r2SCAN run on Ga3AlN4 (gallium aluminum nitride) in No. 8, (010) facet finished: surface energy = 2.09 J/m2
r2SCAN run on Ba3SrNb2O9 in P63/m, (10-14) surface finished: surface energy = 0.80 J/m2
r2SCAN+rVV10 run on CuZn2InSe4 (copper zinc indium selenide) in No. 82, (103) facet finished: surface energy = 0.65 J/m2
r2SCAN run on HgZn16Be15Te32 (mercury zinc beryllium telluride) in No. 119, (100) facet finished: surface energy = 0.34 J/m2
r2SCAN run on intermetallic ZrCu2Cd in No. 225, (331) facet finished: surface energy = 1.78 J/m2
r2SCAN run on Ca4Mg3H14 (calcium magnesium hydride) in No. 189, (11-20) facet finished: surface energy = 0.70 J/m2
r2SCAN+U run on FeGa2(PO4)3 in C2, (101) surface finished: surface energy = 1.19 J/m2
r2SCAN+rVV10 run on GaInCuLiTe4 in No. 82, (102) facet finished: surface energy = 0.48 J/m2
PBEsol run on Ti3MoC3 (titanium molybdenum carbide) in No. 63, (100) facet finished: surface energy = 2.26 J/m2
r2SCAN run on SrCaO2 (strontium calcium oxide) in No. 62, (111) facet finished: surface energy = 1.00 J/m2
r2SCAN run on CaZnSi (calcium zinc silicide) in No. 187, (10-11) facet finished: surface energy = 1.02 J/m2
r2SCAN run on L11 NiCu in R-3m, (01-12) surface finished: surface energy = 1.89 J/m2
r2SCAN+rVV10 run on NaGa2Ge2 (sodium gallium germanide) in No. 44, (001) facet finished: surface energy = 0.78 J/m2
r2SCAN run on NbOs in Pm-3m, (111) surface finished: surface energy = 2.25 J/m2
r2SCAN+rVV10 run on Ca2ZnP2 (calcium zinc phosphide) in No. 36, (021) facet (remark: may be polar) finished: surface energy = 1.07 J/m2
r2SCAN run on Mg4Cu8Ge4Te15S in No. 8, (310) facet (remark: may be polar) finished: surface energy = 0.42 J/m2
r2SCAN run on La8NbV7O32 (lanthanum niobium vanadium oxide) in No. 1, (100) facet finished: surface energy = 0.56 J/m2
r2SCAN run on LaAg2Al2 in P4/nmm, (100) surface finished: surface energy = 1.19 J/m2
r2SCAN run on V5Se4 (vanadium selenide) in No. 12, (40-3) facet finished: surface energy = 0.51 J/m2
r2SCAN run on YGaGe in P63/mmc, (10-14) surface finished: surface energy = 0.65 J/m2
r2SCAN+D4 run on monoclinic As2Se3, (010) facet finished: surface energy = 0.15 J/m2
r2SCAN run on ThNbGe (thorium niobium germanide) in No. 139, (001) facet finished: surface energy = 0.94 J/m2
r2SCAN run on Cu3Ru4O12 (copper ruthenium oxide) in No. 204, (211) facet finished: surface energy = 1.51 J/m2
r2SCAN run on perovskite Ni3MgC, (111) facet finished: surface energy = 1.82 J/m2
r2SCAN+D4 run on Li2HfI6 (lithium hafnium iodide) in No. 148, (10-14) facet finished: surface energy = 0.14 J/m2
r2SCAN run on intermetallic ThPb in No. 141, (116) facet finished: surface energy = 0.89 J/m2
r2SCAN run on Ag2CO3 in No. 159, (10-11) facet (remark: perhaps lowered by a distortion) finished: surface energy = 0.41 J/m2
r2SCAN run on intermetallic Hf2CuGa3 in No. 8, (31-2) facet finished: surface energy = 1.73 J/m2
r2SCAN run on Ba2PdCu in R3m, (0001) surface finished: surface energy = 0.21 J/m2
r2SCAN run on Ca3Bi2O (calcium bismuth oxide) in No. 63, (130) facet finished: surface energy = 0.57 J/m2
r2SCAN run on BaCu4As2 (barium copper arsenide) in No. 166, (10-17) facet finished: surface energy = 0.75 J/m2
r2SCAN run on Au8Zn2Sb (gold zinc antimonide) in No. 12, (001) facet finished: surface energy = 0.66 J/m2